Computed values

Calculations on C13H14N4OS (No. 4) with r2SCAN+rVV10 yield a me* of 5.00 mₑ.